Simulation summary

| Formula | System | Functional | Remark | Mean effective coordination number of Zr | Mean bond length of Zr [Å] | Mean Bader charge of Zr [e] | Mean change in the bond vectors far from the dopants [Å] |
|---|---|---|---|---|---|---|---|
| unsupported (001) nanosheet comprising 6 cationic layers of orthorhombic Pca21-HfO2 | polar axis c, 1×2 cell, with 2 × (OH⁻ added on the positive face and H⁺ added on the negative face), doped with 1 Zr for Hf per 52 Å² cell, dopants in the outermost cation layer at the polarization's negative face | r2SCAN+rVV10 | not checked against measurements | 5.3 | 2.088 | 2.62 | 0.00 |